Within LAK on r²SCAN geometries, an O atom (bonded to 1 In and 2 Ga; 3.49 Å from the defect) at an O vacancy holding one H (charge -1; as H on metal; the missing O was bonded to 1 In and 2 Ga; nearest metals Ga at 1.6 Å, In at 1.7 Å, Ga at 2.2 Å, Ga at 3.3 Å and In at 3.4 Å) in amorphous In-Ga-O with In:Ga = 1:5 (remark: such values missed their lab check; a learned potential made the glass; metals trap two of the electrons, and in HSE06 such forms are almost never as stable as charge +1; includes a lasting rearrangement of the glass) is found to have a NQCC C_Q for ¹⁷O of -4.71 MHz.
Within r²SCAN, an O atom (bonded to 3 In and 1 Zn; 2.81 Å from the defect) at an O vacancy (charge +2; the missing O was bonded to 2 In and 1 Ga; nearest metals Ga at 2.2 Å, In at 2.3 Å, In at 2.4 Å, Zn at 3.0 Å and In at 3.0 Å) in amorphous indium gallium zinc oxide with an atomic ratio of In:Ga:Zn = 4:1:1 (remark: such values missed their lab check; a learned potential made the glass; includes a lasting rearrangement of the glass) is found to have a NQCC C_Q for ¹⁷O of -2.13 MHz and an electric-field-gradient (EFG) asymmetry η of 0.71.
Within r²SCAN + T-matrix and Boltzmann transport, the point defect P_i in β-gallium sesquioxide [C2/m] (defects of charge +5 at 1×10²⁰ cm⁻³, no scattering by free electrons or holes, mean over crystal directions) (remark: this method missed its lab check on dopants that give free carriers; the defect's scattering is probably a little low; rough, as a distortion around the defect is nearly unstable) is found to have a κ_lat(200 K) of 10.8 W/(m·K), a κ_lat(400 K) of 7.08 W/(m·K) and a κ_lat(600 K) of 5.44 W/(m·K).
Mn_Ga-Mg_Ga in wurtzite gallium mononitride [P63mc] (charge +1, spin 1, about Cs symmetry, nucleus: Ga with 4 N at 1.93 to 2.02 Å, 3.2 Å from the atom with the most spin, mean of 2 alike) was studied in HSE06, where its ⁶⁹Ga quadrupole coupling constant equals 27.0 MHz, its EFG asymmetry (V_xx − V_yy)/V_zz equals 0.20, its ∫(ρ↑ − ρ↓) dV over the atom's Voronoi cell equals 0.009 electrons, its integrated s spin density inside the atomic PAW sphere equals 0.003 electrons and its net p-electron spin within the atom's projector augmented-wave sphere equals 0.006 electrons.
Within HSE06, W on Hf's site next to Y on Hf's site in HfZrO4 [Pc] (polar orthorhombic phase, Hf and Zr in alternate (001) planes, charge -1, spin 1, about C1 symmetry, nucleus: W with 7 O at 2.03 to 2.29 Å, part of the defect and with the most spin) (remark: transition-metal guests' couplings missed their lab check; much of the isotropic part may be the PAW potential's error; the PAW potential made test molecules' isotropic parts too large; the orbital term is left out, and may be large; the isotropic part lacks core polarization; in a test radical the isotropic part was over 25% off the all-electron value) is found to have a tungsten-183 principal hyperfine parameter of least magnitude of -162 MHz, a principal ¹⁸³W hyperfine coupling constant (second largest in magnitude) of -189 MHz and a ¹⁸³W hyperfine coupling A_zz (principal component with the largest absolute value) of -192 MHz.
The band of the antisymmetric Si-O stretch of O bonded to two Al and Si (mixed with the rock of CH3 bonded to Si; one mode per cell) at the reacting site after the step O-H* + O-SiMe2(NMe2)* → (O)2SiMe2* + HNMe2 (earlier: SiMe2(NMe2)2 binds at O-H and loses NMe2 as HNMe2) on hydroxylated α-Al2O3(0001), with 15.3 bridging OH per nm² (1.4 nm² cell) was studied in rev-vdW-DF2 (remark: the product may have lower forms), where its avg. bond length (stretching bonds) equals 1.679 Å.
a single Al adatom at a square-microfacet (A-type) step on the Zn(0001) surface was studied in transition-state theory on r²SCAN+rVV10 (remark: this method missed its lab check on barriers; the search for paths was incomplete; the adatom is metastable, as it's lower once it enters or rearranges the surface; a saddle lies slightly off the traced path), where its ledge-diffusion hop rate per path along the step bottom at 25 °C equals 1.2e+09 s⁻¹, its ledge-diffusion hop rate per path along the step bottom at 100 °C equals 6.4e+09 s⁻¹, its ledge-diffusion hop rate per path along the step bottom at 250 °C equals 4.2e+10 s⁻¹ and its ledge-diffusion hop rate per path along the step bottom at 400 °C equals 1.2e+11 s⁻¹.
Within PBEsol, the band of the antisymmetric Hf-O stretch of O bonded to C and Hf (one mode per cell) at the reacting site after the step O-H* + Hf(OEt)4 → O-Hf(OEt)3* + EtOH on alpha-cristobalite SiO2 (101) surface carrying 4.9 × 10¹⁴ single silanols/cm² (A_cell = 1.6 nm²) (remark: such values missed their lab check in r2SCAN+rVV10; the product may have lower forms) is found to have an ω_harm of 503 1/cm.
thermal ALD of IrAl on Al/Ir-terminated IrAl(110) from Ir(C2H4)2Cp, then AlH3(N(CH3)3) (doses: 10 Pa for 2 s then 100 Pa for 10 s, with 5 s purges) was studied in a mean-field microkinetic model on r²SCAN+rVV10//rev-vdW-DF2 (worse than guessing on published processes) (remark: this model missed its lab check; the model has no sink for the precursor's carbon, so any that stays limits growth; the cycles deposit an excess of the co-reactant's metal, with solid AlN favoured; the co-reactant alone keeps depositing its own metal), where its net Ir atom uptake per ALD cycle at 300 °C equals 0.013 atoms/nm².
S on As's site next to Sn on Ga's site in zinc-blende GaAs [F-43m] (in its lowest form at each charge) was studied in HSE06 (remark: the pair may not be bound), where its relaxation volume ΔV_rel of the +2 charge state, Fermi energy at the valence band edge equals 11.7 Å3, its relaxation volume (charge state +2, electron reservoir at the CBM) equals 49.2 Å3, its dE_f/dε_∥ ((001) biaxial strain, tension positive, charge state +2, E_F = E_VBM) equals -60 meV/%, its rate of change of the formation energy with uniaxial-stress tensile strain along [110], q = +2, Fermi energy at the valence band edge, lowest value over orientations equals -31 meV/% and its upper limit over orientations of the formation energy vs. tensile strain slope, uniaxial stress along [110], charge +2, Fermi energy at the valence band edge equals -28 meV/%.
An ordered monolayer of the thiol C6H6S (R-SH → RS* + H*, R = phenyl, H* on a surface anion) on clean MgO(100) (areal density 4.55 nm⁻², 2-molecule supercell) was studied in rev-vdW-DF2 (remark: this kind of calculation missed its lab check; protons moved, so the layer isn't quite the equation's product), where its film thickness from the topmost atom of the uncoated substrate to the topmost atom of the monolayer, ignoring hydrogen equals 6.3 Å.
One impact of a neutral 25 eV Ne atom on Si3N4 (amorphous, with F and NH, rearranged) (normal incidence, aimed 0.1 Å from the highest Si atom, on a line passing 0.69 Å from an F 0.6 Å above the top and 0.10 Å from an Si 0.8 Å below the top, slab at 0 K, depths below the host's highest atom, negative above it) was studied in r²SCAN molecular dynamics (remark: one trajectory, not a mean; a learned potential made the glass), where its potential energy gain after 31.6 fs equals 10.57 eV, its potential energy gain after 40.6 fs equals 8.73 eV, its potential energy gain after 49.6 fs equals 10.77 eV, its potential energy gain after 64.6 fs equals 14.84 eV, its potential energy gain after 87.1 fs equals 17.26 eV and its potential energy gain after 127.6 fs equals 12.66 eV.
Within DD-r²SCAN, Be on Si's site next to S on C's site in 4H-SiC [P63mc] (in its lowest form at each charge) (remark: not checked against measurements) is found to have a lowest principal value of the force dipole tensor at defect charge q = 0 (positive when it dilates the crystal) of 9.2 eV, a middle principal value of the elastic dipole tensor P_ij at q = 0 (positive = expands the crystal) of 10.2 eV and a largest principal value of the elastic dipole tensor in charge state 0 (positive for lattice expansion) of 10.3 eV.
Within r²SCAN+rVV10, a shorted capacitor of polar (Pca21) Hf0.5Zr0.5O2 (111) between Pt(111) electrodes (6 cation planes thick, ordered alloy, fcc Pt strained to fit the film, abrupt single-domain model, polarization counted from cubic fluorite, with 1 O added for each outermost cation at its top interface, polarized away from the top interface) (remark: not checked against measurements; an electrode reconstructed) is found to have a normal component of the zero-field polarization for the geometry of the film's central layers, measured from centrosymmetric cubic fluorite of 24.7 μC/cm², an electric displacement field at the center of the film of 22.6 μC/cm² and an out-of-plane strain at the film center relative to bulk with the same in-plane lattice parameters of 0.1 %.
Within PBEsol on HSE06 geometries, Zr_Al-Zn_Al in wurtzite aluminium nitride (charge -1, spin 1/2, about Cs symmetry, nucleus: N with 3 Al at 1.84 to 1.87 Å and 1 Zr at 2.13 Å, 2.13 Å from the atom with the most spin, mean of 2 alike) is found to have an isotropic ¹⁴N hfcc of -1.27 MHz, a ¹⁴N dipolar HFCC A_dip (A∥ = A_iso + 2A_dip) of 1.56 MHz, a ¹⁴N NQCC of -0.65 MHz and a ∫(ρ↑ − ρ↓) dV over the atom's Voronoi cell of 0.047 electrons.
Y_Hf-C_O in monoclinic hafnium(IV) oxide (charge 0, spin 1/2, on the O site with 3 Hf at a mean 2.08 Å, about C1 symmetry, nucleus: Hf with 6 O at 2.07 to 2.27 Å and 1 C at 2.23 Å, 2.23 Å from the atom with the most spin) was studied in HSE06, where its ∫(ρ↑ − ρ↓) dV over the atom's Voronoi cell equals 0.012 electrons and its d-orbital spin population in the atom's PAW sphere equals 0.007 electrons.
chd adsorbed on Ir(111) precovered with 1.9 (Cp) per nm² (1.61 nm² cell, chd: 1,3-cyclohexadiene) was studied in optB88-vdW//rev-vdW-DF2 (remark: the same calculation in rev-vdW-DF2 missed its lab check on clean surfaces; the layer has a lower arrangement that the search missed), where its adsorbate binding energy (negative = attractive) equals -2.06 eV.
H_i near SiO2 on polar-face 4H-SiC (model 3) (2.3 Å into the 4H-SiC from interface 2, the C face, (000-1), of 4H-SiC against SiO2, bonded to 1 C at charge +1, bonded to 3 Si at charge -1) was studied in HSE06 (remark: one site in one model; shallow levels aren't counted; its depth differs with its charge), where its lowest-formation-energy charge state with the Fermi level at the valence band edge of 4H-SiC equals 1 e and its stable defect charge in the n-type limit (E_F = E_CBM) of 4H-SiC equals -1 e.
Within r²SCAN+rVV10, the reaction Si-O + NH3 → Si-NH2 + H-O of one molecule with one Si-O bond in amorphous-phase CaMgSi2O6 (for cleavage of one typical Si–O bond of length 1.68 Å, Si center bound to 4 O, departing O bound to 2 Si and 1 Ca, angles at O of 89° and 124° to the bond) (remark: this method missed its lab check on reaction energies; a learned potential made the glass; other bonds change too; the search is unsure in glasses with a metal; includes a lasting rearrangement of the glass) is found to have a reaction Gibbs energy at 25 °C and 1 bar partial pressure of each gas of 1.73 eV, a reaction Gibbs energy at 400 °C and 1 bar partial pressure of each gas of 2.41 eV and a reaction Gibbs energy at 900 °C and 1 bar partial pressure of each gas of 3.28 eV.
Within HSE06 on r²SCAN geometries, an O atom (bonded to 2 Ga and 1 Zn; 3.98 Å from the defect) at interstitial H (charge +1; as a hydroxyl; nearest metals Ga at 2.4 Å, Ga at 2.5 Å, Zn at 2.8 Å, Zn at 2.8 Å and Ga at 3.0 Å) in amorphous Ga-Zn-O with Ga:Zn = 1:1 (remark: such values missed their lab check; a learned potential made the glass) is found to have a NQCC C_Q for ¹⁷O of 5.41 MHz.
the surface reaction cyclo[CH(SiCl)CHCHCHCH]* → cyclo[CH(Si)CHCHCHCH]* + Cl* over the Si-terminated (210) facet of HfSi (axes b < c < a) was studied in optB88-vdW//rev-vdW-DF2 (remark: not checked against measurements), where its ΔE_rxn (species adsorbed separately) equals 0.16 eV.
A Ga atom (bonded to 5 O; 3.10 Å from the defect) at interstitial H (charge -1; as a hydroxyl; nearest metals Ga at 2.4 Å, In at 2.8 Å, Ga at 2.9 Å, Ga at 3.1 Å and Ga at 3.4 Å) in amorphous In-Ga-O with In:Ga = 1:2 was studied in r²SCAN (remark: such values missed their lab check; a learned potential made the glass; metals trap two of the electrons, and in HSE06 such forms are almost never as stable as charge +1), where its ⁷¹Ga quadrupolar coupling constant C_Q equals 15.7 MHz and its electric-field-gradient (EFG) asymmetry η equals 0.50.
Within harmonic transition-state theory on optB88-vdW//rev-vdW-DF2, O2* → 2 O* on MeCp-precovered Rh(111) (1.9 MeCp nm⁻²) (lateral cell area: 1.57 nm²) (remark: the same calculation in rev-vdW-DF2 missed its lab check on clean surfaces' barriers) is found to have a log10 of the forward rate coefficient in s⁻¹ at 200 °C of 12.6, a log10 of the forward rate coefficient in s⁻¹ at 300 °C of 12.7, a log10 of the forward rate coefficient in s⁻¹ at 400 °C of 12.7 and a log10 of the reverse rate coefficient in s⁻¹ per surface site at 300 °C, for unit coverages of the reacting species of -8.8.
An O atom (neighbours Zn at 2.06 Å (which has 4 O), In at 2.12 Å (5 O), In at 2.16 Å (5 O), In at 2.52 Å (6 O); 1.9 Å from the defect) at an O vacancy (charge +2; the missing O was bonded to 3 In; nearest metals In at 1.9 Å, In at 2.2 Å, In at 2.5 Å, In at 3.0 Å and In at 3.2 Å) in amorphous In-Zn-O with In:Zn = 2:1 was studied in HSE06 on r²SCAN geometries (remark: such values missed their lab check; a learned potential made the glass), where its NQCC C_Q for ¹⁷O equals -2.32 MHz and its electric-field-gradient (EFG) asymmetry η equals 0.43.
the reaction Ti(N(CH3)2)4(g) + 2 SiH2Cl2(g) → TiSi2(s) + 2 HN(CH3)2(g) + 2 CH3NCH2(g) + 4 HCl(g) was studied in r²SCAN+rVV10//rev-vdW-DF2 (remark: this method missed its lab check, putting depositions too far uphill), where its E_elec(products) − E_elec(reactants) equals 5.82 eV, its thermodynamic driving force as ΔG of reaction at 200 °C, each gas at 1 bar equals 2.39 eV, its thermodynamic driving force as ΔG of reaction at 300 °C, each gas at 1 bar equals 1.72 eV and its thermodynamic driving force as ΔG of reaction at 400 °C, each gas at 1 bar equals 1.06 eV.
The point defect O_i in zirconium(IV) carbide [Fm-3m] (energetically most favorable site, O dislodges C and takes its place, 6 Zr and 1 C around O, host C moved off regular sites) was studied in r²SCAN (remark: rough, from a coarse k-mesh), where its defect relaxation volume equals 9.6 Å3.
Within r²SCAN+rVV10, the band of the antisymmetric Ge-H stretch of GeH3 bonded to Ge (2 modes per cell) at the reacting site before the step GeH3* → GeH* + H2(g) (at the two atoms of one dimer (Ge-GeH3 and Ge-H)) on otherwise H-terminated Ge(001)-2×1 (A_cell = 2.6 nm²) (remark: not checked against measurements) is found to have an infrared band strength per cell for out-of-plane polarisation of 5.1 km/mol.
Within optB88-vdW//rev-vdW-DF2, MoO2Cl2* → MoO2Cl* + Cl* on I-precovered, Si-terminated Mo3Si(110) (5.9 I/nm²) (lateral cell area: 1.35 nm²) (remark: the same calculation in rev-vdW-DF2 missed its lab check on clean surfaces' barriers; the barrier may be far too high, as the path may not begin at the reactant's lowest pose; the layer rearranges into a higher form than its reference, and a lower one may exist; it binds differently on the clean surface) is found to have a ΔE_TS relative to the clean surface (gas-phase reference for both) of 3.06 eV.
The reaction Zr(CH3COO)* + F* + CH3COOH(g) → Zr(CH3COO)2* + HF(g) at the added Zr atom (originally bonded to 6 F) on β-ZrF4(100) with one added ZrF4 unit (1.54 nm² cell) was studied in rev-vdW-DF2//r²SCAN+rVV10 (remark: not checked against measurements), where its reaction energy for uptake of the ligand equals -0.33 eV.
Within r²SCAN+rVV10, a single Se atom on a pristine freestanding 1H-MoS2 monolayer (in its as-landed position) is found to have a distance along the surface normal from the sheet mid-plane of 3.61 Å, an AIM atomic charge q(Se) of -0.05 e, an atomic magnetic moment of Se, integrated over the PAW sphere of 0.00 μ_B, a nearest-neighbor distance from guest Se to sheet S of 2.08 Å, a maximum displacement of the membrane atoms of 0.04 Å and a total magnetic moment μ_tot (spin contribution) of 0.00 μ_B.
Within optB86b-vdW on r²SCAN geometries, the point defect Pd_Si in moly disilicide [I4/mmm] (remark: not checked against measurements; may not be converged with the cell's size) is found to have a dissolution energy of Pd with elemental bulk Pd and Si as reference states of 2.00 eV.
Within r²SCAN+rVV10, a ferroelectric Pca2_1 Hf0.5Zr0.5O2(001) film sandwiched between Ta-terminated TaN(111) electrodes under short-circuit conditions (8 cation planes thick, ordered alloy, rock-salt TaN strained to fit the film, abrupt single-domain model, polarization counted from cubic fluorite, with 1 O removed for each outermost cation at its top interface, polarized away from the top interface, planes counted from the interface that the polarization points away from) (remark: not checked against measurements) is found to have an average cation charge from Bader analysis in cation layer 1 of 2.06 e, an average cation charge from Bader analysis in cation layer 2 of 2.67 e, an average cation charge from Bader analysis in cation layer 3 of 2.67 e, an average cation charge from Bader analysis in cation layer 4 of 2.67 e, an average cation charge from Bader analysis in cation layer 5 of 2.67 e and an average cation charge from Bader analysis in cation layer 6 of 2.67 e.